formula; symmetry; case; theory; remark; result
Pd (100) on a Sr2ZnN2 (001) substrate; -; -; r2SCAN+rVV10; this method failed a lab check: work of separation; W_sep 1.58 J m-2
YZn (100) on a BaO (100) substrate; -; -; r2SCAN+rVV10; -; "closest atomic contact across the interface 1.98 Å; dipole-induced potential shift at the interface 3.06 eV"
amorphous Zr1O1.45N0.36 on 4H-SiC; -; -; r2SCAN with hybrid band edges; a learned potential made the glass; valence-band offset (4H-SiC minus Zr1O1.45N0.36) 1.13 eV
Li2CuSn; F-43m; -; r2SCAN meta-GGA; -; incompressibility 58 GPa
TiN (100) on a HoN (100) substrate; -; -; r2SCAN+rVV10; -; "closest atomic contact across the interface 2.43 Å; dipole-induced potential shift at the interface 0.0500 eV"
RbBr (100) grown on ScAlN2 (010) [wurtzite (10-10)]; -; -; r2SCAN+rVV10 with HSE06 band edges; -; "valence-band offset (RbBr minus ScAlN2) -2.93 eV; conduction-band offset (RbBr minus ScAlN2) -1.78 eV"
CaSO4 (100) on a NbO2 (100) substrate; -; -; r2SCAN+rVV10; -; "W_sep 0.459 J m-2; closest atomic contact across the interface 2.33 Å; dipole-induced potential shift at the interface 0.121 eV"
Sc4AlN3; P63/mmc; wavelength: 450, thickness: 10; r2SCAN, for the best-conducting or the mean polarisation; above a zero of ε1 at 2.12 eV that is too damped to count; energy of the lowest-lying plasmon mode for the most conducting or the mean polarization 13.38 eV